Within rev-vdW-DF2, Pd_5 cluster on β-Si3N4(10-10) with 4.5 NH2 and 4.5 NH groups per nm² (not reacted with the substrate) (remark: the same calculation in r2SCAN+rVV10 missed its lab check; the flat form isn't level) is found to have a total energy difference, heaped or upright configuration minus flat-lying configuration of -0.84 eV.